First-principles data

crystal & system & method & remark & result \\
\hline
an N vacancy with added 2 H near the interface of Si3N4 on Si(001) & 0.1 Å into the Si from interface 1 & DFT-r2SCAN & one site in one model; one charge is only metastable; the same calculation in HSE06 missed its lab check & ε(0/-1) − E_VBM, Si 0.97 eV \\
O vacancy near the interface of HfO2/SiO2 on the Si(001) substrate & 1.1 Å from interface 2 (first SiO2/HfO2 interface), on the a-HfO2 side, 3 Hf in the site's coordination shell & TASK & one site in one model; a metastable level in HSE06; the same calculation in HSE06 missed its lab check & ε(+1/0) − E_VBM, Si 0.77 eV \\